With DFT (r2SCAN), we obtain for RbK3Zn2Se4 (Cm) a formation energy from the elements of -1.23 eV per atom.
With SevenNet-l3i5 (machine-learned potential), we obtain for InAsO4 (I4_1/a) a formation energy from the elements of -1.34 eV per atom. Experiment gives InAsO4 (phase not stated) a formation enthalpy of -233.8 kcal/mol (298 K).
With DFT (LDA), we obtain for HfWSi (Fmmm) (remark: doubtful: it includes the strain energy of another functional's geometry) a formation energy from the elements of -0.48 eV per atom.
Calculations on HfW2N (P4/nmm) with DFT-PBEsol yield a formation energy from the elements of -0.88 eV per atom.
With DFT-PBEsol, we obtain for ScGaAl2N4 (P3m1) a formation energy from the elements of -1.28 eV per atom.
With hybrid DFT (HSE06), we obtain for Sc2BAlN4 (P3m1) a formation energy from the elements of -1.14 eV per atom.
With WC, we obtain for TaCoCuAl (Pmm2) a formation energy from the elements of -0.06 eV per atom.
Calculations on Sn3SiGe4 (Amm2) with TM yield a formation energy from the elements of 0.09 eV per atom.